Calculated properties

Cu₅Pd₅Ca₂ (Pmmm, #47) by r2SCAN → E_f -0.4 eV per atom
Sc₄CS₂ (Cmmm, #65) by r2SCAN+rVV10 → E_f -1.5 eV per atom
Cu4Ge (I4/m) by r2SCAN → E_f 0.0 eV per atom
Sr5Ga6O14 (P21/c) by r2SCAN+rVV10 → E_f -2.6 eV per atom